First-principles data

Within r²SCAN+rVV10, the band of the Si-O stretch of OH bonded to Si (mixed with the motion of the slab's own bonds; the lower in wavenumber of 2 such; 4 modes per cell) at the reacting site before the step O-H* + SiMe3(NMe2) → O-SiMe2(NMe2)* + CH4 on amorphous SiO₂ slab bearing 4.1 OH per square nanometer of surface (supercell cross-section 1.5 nm²) (remark: such values missed their lab check in r2SCAN+rVV10; one small patch, and a learned potential made the glass) is found to have a mean harmonic wavenumber weighted by IR intensity of 964 cm-1 and a ν̃_harm with H replaced by ²H of 918 cm-1.